At the r2SCAN+rVV10 with HSE06 band edges level, ZnGeAs2(110) on a SrTiO3(110) substrate shows a VBO (ZnGeAs2 − SrTiO3) of 3.22 eV and a CBO (ZnGeAs2 − SrTiO3) of 0.907 eV.